rev-vdW-DF2 run on CH3CH2OH adsorbed on Rh(111) precovered with 9.9 CO per nm², 1.01 nm² cell finished: shortest bond from adsorbate O to surface Rh = 2.22 Å, longest C-H bond length within the adsorbate = 1.10 Å, C-C bond length within the adsorbate = 1.51 Å, C-O bond length within the adsorbate = 1.47 Å, O-H bond length within the adsorbate = 0.98 Å